First-principles data

## GaHf₂ [No. 139]
rSCAN results
density of states within about 0.2 eV of the Fermi level: 0.364 states/eV per atom
mean Fermi velocity: 6.171 10⁵ m/s

## Zn₂AuBa [No. 160], cell parameters taken from BaCuZn₂
DFT-PBEsol results
density of states within about 0.2 eV of the Fermi level: 0.549 states/eV per atom
mean Fermi velocity: 5.690 10⁵ m/s
Drude plasma energy (mean over directions): 5.257 eV
Drude plasma energy (in the basal plane): 6.077 eV
Drude plasma energy (along c): 3.006 eV
resistivity times mean free path, ρλ (mean over directions): 13.49 10⁻¹⁶ Ω m²